Simulation summary

rutile O2Ti, Ni_{Ti}, net spin 2 μB at charge +2 and 1 μB at charge +1 by DD-r2SCAN (remark: the same atoms are lower as another defect; the spin is unsure; one charge is never the lowest (negative U); depends on the cell's size; the host itself traps this carrier about as well) -> charge-state transition level (+1/+2) referenced to the VBM 0.46 eV, charge-state transition level (+1/+2) under the CBM 3.01 eV
HfZrO4 (Pc), Sc on Hf's site next to interstitial H, net spin 0 μB at charge 0 and 1 μB at charge -1 by DD-r2SCAN (remark: one charge is never the lowest (negative U); the host itself traps this carrier about as well) -> charge-state transition level (-1/0) referenced to the VBM 5.83 eV, charge-state transition level (-1/0) under the CBM 0.50 eV
tetragonal AlInP2 (#115), W_{i} by r2SCAN with HSE06 band edges (remark: a lower state may be missing; spin-orbit coupling matters here, and is left out; less sure for a partly filled d or f shell; an unsure finite-size correction) -> charge-state transition level (+2/+3) referenced to the VBM 0.34 eV, charge-state transition level (+2/+3) under the CBM 1.93 eV
amorphous Zr2Al2O7 with one added Co atom, mean over cells' lowest sites by PBEsol on r2SCAN geometries (remark: not checked against measurements; a learned potential made the glass; this method may prefer other sites) -> charge-state transition level (-1/+1) referenced to the VBM 2.92 eV
cubic AlAs8Ga7 (#216), Sr_{Al}, an ordered alloy by HSE (remark: spin-orbit coupling matters here, and is left out; may be too deep; not checked against measurements) -> charge-state transition level (-1/0) referenced to the VBM 0.43 eV, charge-state transition level (-1/0) under the CBM 1.06 eV
Dy2O3 (Ia-3), Se on O's site by G0W0@r2SCAN + r2SCAN relaxation energies (remark: an unsure finite-size correction; the host's gap may be too narrow; not converged with the cell's size; not checked against measurements; 4f levels left out) -> charge-state transition level (+2/+4) referenced to the VBM 1.15 eV
zincite (OZn), In_{Zn}-N_{O}, in its lowest form at each charge by HSE (remark: its two charges lie on unlike sites or axes; not checked against measurements) -> charge-state transition level (0/+1) referenced to the VBM 0.61 eV, d(E_T − E_V)/dp, +1/0 level -14 meV/GPa, pressure coefficient of the (+1/0) transition level relative to the conduction band, as depth below the CBM 30 meV/GPa
alpha-OSn, Ru_{i} by HSE (remark: an unsure finite-size correction; a lower state may be missing; less sure for a partly filled d or f shell; a charge may not be stable; this method missed its lab check) -> charge-state transition level (+1/+2) referenced to the VBM 0.18 eV, charge-state transition level (+1/+2) under the CBM 0.15 eV, charge-state transition level (0/+1) under the CBM 0.01 eV
cubic CdMg3Te4 (#215), F_{i}, an ordered alloy by DD-RSH-CAM (remark: a lower state may be missing; spin-orbit coupling matters here, and is left out; this method missed its lab check) -> charge-state transition level (-1/+1) referenced to the VBM 0.81 eV, charge-state transition level (-1/+1) under the CBM 2.55 eV
hexagonal La2O3 (#164), Y_{La}-Zr_{La}, in its lowest form at each charge by HSE (remark: its two charges lie on unlike sites or axes; not checked against measurements) -> charge-state transition level (-1/+1) referenced to the VBM 4.76 eV, d(E_T − E_V)/dp, +1/-1 level 11 meV/GPa, pressure coefficient of the (+1/-1) transition level relative to the conduction band, as depth below the CBM -6 meV/GPa
alpha-quartz O2Si (#154), Al_{Si}-F_{i}, net spin 1 μB at charge -1 and 0 μB at charge -2 by DD-r2SCAN (remark: it has rearranged away from the named sites; the pair isn't bound at some charges) -> charge-state transition level (-2/-1) referenced to the VBM 5.29 eV, charge-state transition level (-2/-1) under the CBM 5.29 eV
diamond (C), Pt_{C}, net spin 2 μB at charge 0 and 3 μB at charge -1, in a metastable form at charge 0 by HSE -> charge-state transition level (-1/0) referenced to the VBM 3.69 eV, charge-state transition level (-1/0) under the CBM 1.60 eV
MgO (Fm-3m), Hf on Mg's site, net spin 1 μB at charge +1 and 2 μB at charge 0 by r²SCAN (remark: this method missed its lab check) -> charge-state transition level (0/+1) referenced to the VBM 5.52 eV, charge-state transition level (0/+1) under the CBM 0.17 eV
indium atom replacing sulfur in a free-standing 1T-HfS2 monolayer by r2SCAN+rVV10 (remark: a shallow level, mostly set by the cell's size; depends on the cell's size; such values missed their lab check) -> charge-state transition level (0/+1) referenced to the VBM 1.42 eV, charge-state transition level (0/+1) under the CBM 0.21 eV, ε(+1/0) vs. vacuum -5.29 eV
4H-CSi, Al_{C}, on the quasi-cubic site of C, net spin 0 μB at charge +5 and 1 μB at charge +4 by r²SCAN (remark: it has rearranged away from the named sites; an unsure charge correction; one charge would lose its carrier to a band; this method missed its lab check) -> charge-state transition level (+4/+5) referenced to the VBM -0.34 eV, charge-state transition level (+4/+5) under the CBM 2.95 eV
Ni adatom (on S face) on free-standing Janus 2H-MoSSe monolayer by r2SCAN+rVV10 + spin-orbit coupling (remark: such values missed their lab check) -> charge-state transition level (0/+1) referenced to the VBM 0.05 eV, charge-state transition level (0/+1) under the CBM 1.54 eV, ε(+1/0) vs. vacuum -5.76 eV